First-principles data

DFT-r2SCAN gives tetragonal Y5InSi2 in I4/mcm, #140 a nearest neighbours (Y–Si) of 2.91 Å and a nearest neighbours (Y–In) of 3.30 Å. r²SCAN+SOC predicts that orthorhombic Ca5Al2Sb6 in Pbam, #55 (remark: The undoped crystal's own electrons and holes change the coefficient by 10 μV/K or more up to 10¹⁹ per cm³ at 600 K and up to 10²⁰ at 900 K, and the second set's often at heavier doping and lower temperature too. Those values hang on the gap, and on giving electrons and holes the same relaxation time. r2SCAN usually makes a gap too narrow. HSE06 gives these bands a gap of 0.55 eV) has a undoped Seebeck coefficient (600 K) of 1 μV/K.